ordered LiI0.75Cl0.25 (space group Pm-3m) was studied in DFT (PBEsol) (remark: doubtful: the cell and its end members may not have kept one structure), where its alloy formation enthalpy from the Fm-3m parent compounds LiCl and LiI equals 52.59 meV/atom. A neutral Nb antisite on the Ta site (NbTa) in ordered Ta0.25Nb0.75N (space group Pmm2) (32-site supercell, all Δμ = 0 relative to the elemental phases) was studied in TPSS (remark: doubtful: it includes the strain energy of another functional's geometry), where its formation energy equals -0.19 eV. The neutral Ta self-interstitial (Ta_i) in TaNbO5 (space group Pm) (28 atoms per supercell) was studied in DFT (PBEsol), where its displacement d_max of the most displaced host atom equals 0.897 Å. The (001) surface of wulfenite (PbMoO4) (space group I41/a) (15.4 Å film) was studied in DFT (PBE), where its CBM depth below vacuum equals 4.43 eV. Within SevenNet-0 (machine-learned potential), SrAuBi(11-20) surface (space group P63/mmc) (7.3-Å-thick slab) is found to have a surface energy per unit area of 0.40 J/m². Within PBE+D3(BJ), a freestanding sheet of ordered In0.5Ga0.5S0.5Se0.5 (space group P3m1) (1L) is found to have a cleavage energy Ecl of 0.36 J/m². Within DFT (PBEsol), an Au-for-Mg substitution (AuMg) (site 3 of 3) in Mg5ZnO6 (space group C2/m) (6.67% Au-doped) is found to have a theoretical widest gap in the density of states around EF of 1.009 eV and a theoretical HOMO-LUMO gap of 0.344 eV. Within MACE-MPA-0 (machine-learned potential), LaY3P4 (space group I4/mmm) is found to have a C44 of 45.22 GPa, a polycrystalline Poisson's ratio ν (Hill average) of 0.224, a vL (polycrystal) of 5.901 km/s, a transverse wave speed cT in a polycrystalline solid of 3.520 km/s and a ΘD (elastic) of 402.0 K. A C-for-N substitution (CN) (next to 1 Hf, 3 Ti and 2 Zr) in HfZrTi4N6 (space group C2/m) (16.7% C-doped) was studied in DFT (PBEsol), where its electronic density of states near the Fermi level (within about 0.4 eV) equals 0.350 states/eV per atom. A (100) surface slab of IrCo2Ni (~10 Å thick ({100} of the parent tetragonal lattice), outermost Co replaced by Rh) was studied in DFT (PBE), where its electronic density of states near the Fermi level (within about 0.2 eV) equals 1.321 states/eV per atom, its spin polarization ratio near the Fermi energy equals -27.39 % and its maximum local spin moment equals 1.794 Bohr magnetons. A freestanding sheet of Sb2Se3 (antimony selenide) (space group Pnma) (1L) was studied in HSE06+D3(BJ), where its theoretical bandgap energy equals 1.34 eV. When bulk Sb2Se3 (Pnma) is measured, the band gap is 1.15 eV. SrPbTiSnO6 (space group R3m) was studied in LDA+U (remark: doubtful: it includes the strain energy of another functional's geometry), where its alloy formation enthalpy from the R3m parent compounds Pb2TiSnO6 and Sr2TiSnO6 equals 2.474 meV/atom. Heusler MnAu2Al(110) surface (6.8-Å-thick slab) was studied in DFT-LDA, where its electronic density of states near the Fermi level (within about 0.2 eV) equals 0.499 states/eV per atom, its spin polarization ratio near the Fermi energy equals -22.02 % and its maximum local spin moment equals 4.114 Bohr magnetons. A neutral vacant K site (VK) in B2 potassium bromide (32-atom supercell, K-rich conditions) was studied in DFT (PBEsol), where its formation energy equals 4.04 eV. In5GaAs6 (space group Pm) was studied in MACE-MPA-0+D3(BJ) (machine-learned potential), where its K0 equals 58 GPa. The (010) surface of MgGeP2 (space group Pna21) (4.1 Å film) was studied in hybrid DFT (HSE06), where its theoretical bandgap energy equals 2.33 eV. Measurements on bulk MgGeP2 (sphalerite, F-43m) find a band gap of 2.0 eV. A P-for-C substitution (PC) (next to 1 Si and 3 Ti) in TiSiC2 (space group P3m1) (ε_biaxial = -1.5%, strain plane (0001) in the ordered-cell basis, doping level 1/16) was studied in SevenNet-l3i5 (machine-learned potential), where its substitution energy E_sub equals 0.95 eV. A freestanding sheet of HfNbSe4 (space group P2/m) (2-layer stack) was studied in PBE+D3(BJ), where its cleavage energy Ecl equals 0.56 J/m². A neutral vacant Mo site (VMo) in ordered W0.5Mo0.5N (space group P63/mmc) (32 atoms per supercell) was studied in DFT (PBE), where its electronic density of states near the Fermi level (within about 0.4 eV) equals 0.369 states/eV per atom. Within DFT-LDA, hcp ruthenium(10-10) surface (space group P63/mmc) (4.6-Å-thick slab) is found to have a mean NN distance of 2.558 Å, a slab thickness between the outermost nuclei of 2.811 Å and a shortest interatomic distance of 2.558 Å. The (001) surface of Ga2PAs (space group C2/m) (6.7 Å film) was studied in DFT-LDA, where its ionisation energy equals 5.07 eV. Within RPBE, TiIn3O6 (space group R3) (remark: doubtful: it includes the strain energy of another functional's geometry) is found to have an enthalpy of formation of -1.68 eV atom⁻¹. In substituting for Sn in α-SnS (space group Pnma) (6.25% In) was studied in rev-vdW-DF2 (remark: doubtful), where its total magnetization of the cell equals 0.097 Bohr magnetons and its maximum local spin moment equals 0.023 Bohr magnetons. Within DFT (PBEsol), the (001) face of iridarsenite (iridium diarsenide) (11.4-Å-thick slab) is found to have a mean NN distance of 2.397 Å, a slab thickness between the outermost nuclei of 9.386 Å and a shortest interatomic distance of 2.355 Å.